## ZnPb4Se5 (R-3m)
HSE results
calculated E_g (direct): 0.654 eV

## Na2UO4 (Pbam), +3% shear strain between [100] and [010]
HSE results
calculated E_g (direct): 3.887 eV

## HfZrTi2S4Se4 (C2/m), at 2 GPa
HISS results
calculated E_g (direct): 0.689 eV

## Be2SnGeAs4 (I-4)
r²SCANh results
calculated E_g (direct): 1.677 eV

## LiH4PCO3 (P21/c), +2.4% uniaxial strain along [010]
r²SCAN+D3(BJ)-ATM results
calculated E_g (direct): 6.623 eV

## Ca2MoSeO8 (I-4)
HSE results
calculated E_g (direct): 5.555 eV

## WS2, sheet
HSE results
calculated E_g (direct): 2.249 eV

## PbTi2SnO6 (Amm2), -0.5% uniaxial strain along [100]
MVS results
calculated E_g (direct): 1.463 eV

## GaAl2As3 (P3m1), +2.4% biaxial strain in the (0001) plane
TPSSh results
calculated E_g (direct): 1.491 eV

## K5AgO2Se (P4/mmm), +2% uniaxial strain along [001]
r²SCAN+rVV10 results
calculated E_g (direct): 1.848 eV

## CuBiS2 (I-42d)
HSE03 results
calculated E_g (direct): 1.331 eV
observed: CuBiS2 (Pnma): band gap 1.65 eV

## n-decane (C10H22)
HSE06+D3 results
calculated E_g (direct): 8.171 eV